amorphous In-Ga oxide (In:Ga = 1:2), O atom (bonded to 3 Ga; 2.09 Å from the defect) at interstitial H (charge -1; as a hydroxyl; nearest metals Ga at 2.4 Å, In at 2.8 Å, Ga at 2.9 Å, Ga at 3.1 Å and Ga at 3.4 Å)
functional: r2SCAN meta-GGA
remark: such values missed their lab check; a learned potential made the glass; metals trap two of the electrons, and in HSE06 such forms are almost never as stable as charge +1
quadrupole coupling C_Q of ¹⁷O: 4.29 MHz
field-gradient asymmetry η: 0.28

amorphous indium zinc oxide with an atomic In:Zn ratio of 1:2, O atom (bonded to 1 In and 3 Zn; 3.30 Å from the defect) at an O vacancy holding two H (charge 0; as two H on metals; the missing O was bonded to 1 In and 3 Zn; nearest metals Zn at 1.9 Å, Zn at 2.0 Å, In at 2.1 Å, Zn at 2.7 Å and Zn at 2.9 Å)
functional: HSE06 on r2SCAN geometries
remark: such values missed their lab check; a learned potential made the glass
quadrupole coupling C_Q of ¹⁷O: 1.06 MHz

non-crystalline In–Ga–Zn oxide with [In]:[Ga]:[Zn] = 1:4:1, O atom (bonded to 2 Ga and 1 Zn at 1.81 to 1.95 Å), quenched structure 6, no defects
functional: r2SCAN meta-GGA
remark: such values missed their lab check; a learned potential made the glass
quadrupole coupling C_Q of ¹⁷O: 4.98 MHz
field-gradient asymmetry η: 0.40

non-crystalline In–Ga–Zn oxide with [In]:[Ga]:[Zn] = 3:2:1, O atom (bonded to 2 In and 1 Ga at 1.82 to 2.19 Å), quenched structure 8, no defects
functional: r2SCAN meta-GGA
remark: such values missed their lab check; a learned potential made the glass
quadrupole coupling C_Q of ¹⁷O: 5.75 MHz
field-gradient asymmetry η: 0.23

amorphous In-Ga oxide (In:Ga = 2:1), O atom (bonded to 2 In and 1 Ga; 3.58 Å from the defect) at an O vacancy (charge +2; the missing O was bonded to 3 In; nearest metals In at 2.3 Å, In at 2.6 Å, Ga at 2.9 Å, In at 3.3 Å and Ga at 3.4 Å)
functional: r2SCAN meta-GGA
remark: such values missed their lab check; a learned potential made the glass
quadrupole coupling C_Q of ¹⁷O: 5.09 MHz
field-gradient asymmetry η: 0.28

amorphous indium gallium oxide with an atomic In:Ga ratio of 1:5, O atom (bonded to 2 In and 2 Ga; 3.35 Å from the defect) at interstitial H (charge -1; as a hydroxyl; nearest metals Ga at 2.6 Å, Ga at 2.6 Å, Ga at 2.8 Å, Ga at 2.8 Å and In at 3.0 Å)
functional: HSE06 on r2SCAN geometries
remark: such values missed their lab check; a learned potential made the glass; the structure isn't a minimum in HSE06; metals trap two of the electrons, and in HSE06 such forms are almost never as stable as charge +1; includes a lasting rearrangement of the glass
quadrupole coupling C_Q of ¹⁷O: 2.35 MHz

amorphous gallium zinc oxide with an atomic Ga:Zn ratio of 1:1, O atom (neighbours Ga at 1.82 Å (which has 4 O), Zn at 1.93 Å (4 O), Zn at 1.97 Å (3 O); 3.02 Å from the defect) at interstitial H (charge -1; as H on metal; nearest metals Zn at 1.6 Å, Zn at 1.8 Å, Ga at 2.8 Å, Zn at 2.9 Å and Zn at 2.9 Å)
functional: HSE06 on r2SCAN geometries
remark: such values missed their lab check; a learned potential made the glass; usually not the lowest form at this charge; the sign means little, as η is near 1
quadrupole coupling C_Q of ¹⁷O: 4.41 MHz
field-gradient asymmetry η: 0.92

amorphous gallium zinc oxide with an atomic Ga:Zn ratio of 5:1, O atom (bonded to 3 Ga at 1.83 to 1.95 Å) (the 2nd highest in coupling of 3 such), quenched structure 4, no defects
functional: r2SCAN meta-GGA
remark: such values missed their lab check; a learned potential made the glass
quadrupole coupling C_Q of ¹⁷O: 5.26 MHz
field-gradient asymmetry η: 0.24